O vacancy with added F near the amorphous HfO₂/amorphous SiO₂ interface, 0.3 Å from interface 1 on the amorphous HfO₂ side; HSE06 hybrid DFT (remark: one site in one model; a metastable level; its depth differs with its charge; this method missed its lab check); defect level (+1/0) above EV of a-HfO₂: 4.92 eV